First-principles data

V(001)/P4mm-KNbO₃(001)/V(001) junction in short circuit, 16 cation planes thick, ending in NbO2 below and KO above, bcc V strained to fit the film, abrupt single-domain model, polarized away from the top interface, reached by spontaneous reversal from the opposite polarity by RPBE on r2SCAN+rVV10 geometries (remark: the same calculation in HSE06 missed its lab check; the electrode is strained by up to 5.8%; sensitive to the k-mesh; carriers spilled into the film in r2SCAN+rVV10, so barriers and fields reflect a pinned band edge, not the interface) -> electron barrier height for polarization directed away from the interface -0.39 eV, Schottky barrier for electrons ΦBn (P toward the contact) -0.25 eV, hole barrier Φh at the interface with negative bound polarization charge 2.03 eV, hole injection barrier at the electrode to which the polarization points 1.89 eV
wurtzite Ga₀.₆₇Sc₀.₃₃N(0001) capacitor with short-circuited Ir(111) electrodes, 8 cation layers thick, ordered alloy with minority cations in zigzag chains, fcc Ir strained to match the film, abrupt interfaces, single domain by PBEsol on r2SCAN+rVV10 geometries (remark: the same calculation in HSE06 missed its lab check) -> electron barrier height for polarization directed away from the interface 1.49 eV, Schottky barrier for electrons ΦBn (P toward the contact) 1.96 eV, hole barrier Φh at the interface with negative bound polarization charge 1.57 eV, hole injection barrier at the electrode to which the polarization points 1.10 eV
polar o-phase (Pca21) Hf₀.₅Zr₀.₅O₂ (111) layer between two grounded Rh (111) contacts, 6 cation planes thick, ordered alloy, fcc Rh strained to fit the film, abrupt single-domain model, polarization counted from cubic fluorite, with 1/2 O added for each outermost cation at its top interface, polarized toward the top interface by PBEsol with a finer k-mesh on r2SCAN+rVV10 geometries (remark: the same calculation in HSE06 missed its lab check) -> electron barrier height for polarization directed away from the interface 1.91 eV, Schottky barrier for electrons ΦBn (P toward the contact) 2.48 eV, hole barrier Φh at the interface with negative bound polarization charge 2.12 eV, hole injection barrier at the electrode to which the polarization points 1.55 eV
a shorted capacitor of wurtzite Al0.86B0.14N (0001) between Ir(111) electrodes, 8 cation planes thick, ordered alloy with zigzag chains of the rarer cation, fcc Ir strained to fit the film, abrupt single-domain model by r2SCAN+rVV10 (remark: the same calculation in HSE06 missed its lab check) -> electron barrier height for polarization directed away from the interface 3.57 eV, Schottky barrier for electrons ΦBn (P toward the contact) 2.87 eV, hole barrier Φh at the interface with negative bound polarization charge 1.49 eV, hole injection barrier at the electrode to which the polarization points 2.19 eV
a shorted capacitor of polar (Pca21) HfO2 (001) between W(110) electrodes, 8 cation planes thick, bcc W strained to fit the film, abrupt single-domain model, polarization counted from cubic fluorite, with 1 O removed for each outermost cation at its top interface, polarized toward the top interface by TASK on r2SCAN+rVV10 geometries (remark: the same calculation in HSE06 missed its lab check) -> electron barrier height for polarization directed away from the interface 2.07 eV, Schottky barrier for electrons ΦBn (P toward the contact) 0.94 eV, hole barrier Φh at the interface with negative bound polarization charge 3.72 eV, hole injection barrier at the electrode to which the polarization points 4.85 eV
CoSi₂/Zn₀.₆₇Mg₀.₃₃O/CoSi₂ stack in short circuit ((0001)-oriented wurtzite film, Si-terminated (111) electrodes), 8 cation planes thick, ordered alloy with zigzag chains of the rarer cation, fluorite-type CoSi2 strained to fit the film, single domain by HSE06 band edges on the r2SCAN+rVV10 line-up (remark: this method missed its lab check; an electrode reconstructed; an interface reacted; a band edge is near the Fermi level in r2SCAN+rVV10, so carriers may spill into the film) -> electron barrier height for polarization directed away from the interface 0.12 eV, Schottky barrier for electrons ΦBn (P toward the contact) 0.55 eV, hole barrier Φh at the interface with negative bound polarization charge 3.32 eV, hole injection barrier at the electrode to which the polarization points 2.89 eV
(001)-oriented tetragonal P4mm PbTiO₃ sandwiched between SrO-terminated SrRuO₃(001) (bottom) and Al(001) (top), with the electrodes shorted, thickness 17 cation planes, TiO₂ ending, SrRuO₃ (cubic perovskite) and Al (fcc) strained to fit the film, abrupt monodomain, downward polarization by TASK on r2SCAN+rVV10 geometries (remark: the same calculation in HSE06 missed its lab check; an electrode reconstructed; carriers spilled into the film in r2SCAN+rVV10, so barriers and fields reflect a pinned band edge, not the interface) -> electron barrier height for polarization directed away from the interface -0.11 eV, Schottky barrier for electrons ΦBn (P toward the contact) -0.13 eV, hole barrier Φh at the interface with negative bound polarization charge 2.62 eV, hole injection barrier at the electrode to which the polarization points 2.64 eV
a shorted capacitor of wurtzite Al0.67Sc0.33N (0001) between Pt(111) electrodes, 8 cation planes thick, ordered alloy with zigzag chains of the rarer cation, fcc Pt strained to fit the film, abrupt single-domain model, with Ti in place of the metal of the electrode's first plane at its top interface, polarized toward the top interface by spin-polarized r2SCAN+rVV10 on geometries relaxed without spin (remark: the same calculation in HSE06 missed its lab check; an electrode reconstructed) -> electron barrier height for polarization directed away from the interface 1.71 eV, Schottky barrier for electrons ΦBn (P toward the contact) 0.86 eV, hole barrier Φh at the interface with negative bound polarization charge 1.37 eV, hole injection barrier at the electrode to which the polarization points 2.22 eV
a shorted capacitor of polar (Pca21) Hf0.5Zr0.5O2 (001) between O-ended IrO2(100) electrodes, 8 cation planes thick, ordered alloy, rutile IrO2 strained to fit the film, abrupt single-domain model, polarization counted from cubic fluorite, with 1/2 O added for each outermost cation at its top interface, polarized toward the top interface by r2SCAN+rVV10 (remark: the same calculation in HSE06 missed its lab check; an electrode reconstructed) -> electron barrier height for polarization directed away from the interface 3.73 eV, Schottky barrier for electrons ΦBn (P toward the contact) 4.45 eV, hole barrier Φh at the interface with negative bound polarization charge 0.92 eV, hole injection barrier at the electrode to which the polarization points 0.21 eV
a shorted capacitor of polar (Pca21) HfO2 (001) between Ti-ended TiC(111) electrodes, 8 cation planes thick, rock-salt TiC strained to fit the film, abrupt single-domain model, polarization counted from cubic fluorite by TASK on r2SCAN+rVV10 geometries (remark: the same calculation in HSE06 missed its lab check; the film became distorted at an interface) -> electron barrier height for polarization directed away from the interface 1.41 eV, Schottky barrier for electrons ΦBn (P toward the contact) 0.75 eV, hole barrier Φh at the interface with negative bound polarization charge 4.39 eV, hole injection barrier at the electrode to which the polarization points 5.05 eV
polar o-phase (Pca21) Hf₀.₅Zr₀.₅O₂ (111) layer between two grounded Pt (111) contacts, 6 cation planes thick, ordered alloy, fcc Pt strained to fit the film, abrupt single-domain model, polarization counted from cubic fluorite, with 1/2 O removed and 1/2 N added for each outermost cation at its top interface, polarized away from the top interface by PBEsol on r2SCAN+rVV10 geometries (remark: the same calculation in HSE06 missed its lab check) -> electron barrier height for polarization directed away from the interface 1.79 eV, Schottky barrier for electrons ΦBn (P toward the contact) 2.02 eV, hole barrier Φh at the interface with negative bound polarization charge 2.24 eV, hole injection barrier at the electrode to which the polarization points 2.01 eV
ferroelectric Pca2_1 Hf₀.₅Zr₀.₅O₂(001) film sandwiched between Mo(110) electrodes under short-circuit conditions, 8 cation planes thick, ordered alloy, bcc Mo strained to fit the film, abrupt single-domain model, polarization counted from cubic fluorite, with V in place of all the outermost cations and 1/2 O added for each outermost cation at its top interface, polarized toward the top interface by r2SCAN+rVV10 (remark: the same calculation in HSE06 missed its lab check; sensitive to spin) -> electron barrier height for polarization directed away from the interface 1.68 eV, Schottky barrier for electrons ΦBn (P toward the contact) 2.31 eV, hole barrier Φh at the interface with negative bound polarization charge 2.94 eV, hole injection barrier at the electrode to which the polarization points 2.32 eV
wurtzite Al₀.₆₇Sc₀.₃₃N(0001) capacitor with short-circuited Mo(110) electrodes, 8 cation planes thick, ordered alloy with zigzag chains of the rarer cation, bcc Mo strained to fit the film, abrupt single-domain model, with Al in place of the metal of the electrode's first plane at its top interface, polarized away from the top interface by PBEsol on r2SCAN+rVV10 geometries (remark: the same calculation in HSE06 missed its lab check; an electrode reconstructed) -> electron barrier height for polarization directed away from the interface 0.51 eV, Schottky barrier for electrons ΦBn (P toward the contact) 1.21 eV, hole barrier Φh at the interface with negative bound polarization charge 2.41 eV, hole injection barrier at the electrode to which the polarization points 1.71 eV
a shorted capacitor of monoclinic (P21/c) HfO2 (001) between RuAl(110) electrodes, 8 cation planes thick, clamped to the polar phase's lattice, twofold axis a along the polar phase's long axis, CsCl-type RuAl strained to fit the film, abrupt single-domain model by PBEsol with a finer k-mesh on r2SCAN+rVV10 geometries (remark: the same calculation in HSE06 missed its lab check) -> Schottky barrier for electrons, averaged over the two electrodes 1.29 eV, valence band offset to the electrode Fermi level, averaged over both interfaces 2.77 eV